Calculated properties

Crystal  Case  Method  Remark  Result
amorphous mixed oxide of indium, gallium and zinc in the atomic proportions 5:1:6  O atom (bonded to 1 Ga and 2 Zn at 1.82 to 1.94 Å), undefected host, quenched structure no. 5  LAK on r²SCAN geometries  such values missed their lab check; a learned potential made the glass  quadrupole coupling C_Q of ¹⁷O 4.85 MHz
amorphous mixed oxide of indium, gallium and zinc in the atomic proportions 4:1:1  Zn atom (bonded to 4 O; 3.92 Å from the defect) at an O vacancy holding one H (charge +1; as H on metal; the missing O was bonded to 3 In; nearest metals In at 2.1 Å, In at 2.3 Å, In at 2.5 Å, In at 3.1 Å and In at 3.2 Å)  LAK on r²SCAN geometries  such values missed their lab check; a learned potential made the glass  quadrupole coupling C_Q of ⁶⁷Zn 21.7 MHz